DFT results

formula & symmetry & case & functional & result \\
\hline
AlGa$_{2}$As$_{3}$ & I-4m2 & +1% isotropic strain within the (001) plane & PBEsol+D3(BJ) & V/N 22.6 Å3/atom \\
TaNb3N4 & Imm2 & +2.4% biaxial strain in the (001) plane & MACE-MPA-0 (machine-learned potential) & E$_{strain}$ 24.99 meV per atom; direction-averaged in-plane stress σ$_{ip}$ (positive for tension) 15.01 GPa \\